DFT results

crystal & case & method & remark & Si-H bond distance, charge state 0 [Å] & harmonic Si-H bond-stretching frequency, q = 0 [cm⁻¹] & anharmonic Si-H stretch wavenumber, charge state 0 [cm⁻¹] & Si-D stretch frequency in the harmonic approximation, charge state 0 [cm⁻¹] & Si-D local vibrational mode (LVM) frequency with anharmonic correction, charge state 0 [cm⁻¹] \\
\hline
near-interface Si vacancy bearing 4 H atoms in the Si4O5N2/Si(001) stack & located in Si, interface 1 at a distance of 1.0 Å & r2SCAN & one site in one model; this method missed its lab check & 1.483 & 2213 & 2148 & 1593 & 1559 \\
O vacancy with added H and OH near the interface of HfO2/SiO2 on Si(001) & a-SiO2 region, 0.1 Å from interface 1 (top face of Si(001) facing SiO2) & r2SCAN & one site in one model; this method missed its lab check & 1.497 & 2101 & 2017 & 1512 & 1468 \\
O vacancy with added 2 H near the interface of SiO2 on Si(001) (model 2) & located in Si, interface 1 at a distance of 0.8 Å & r2SCAN & one site in one model; this method missed its lab check & 1.501 & 2030 & 1935 & 1461 & 1412 \\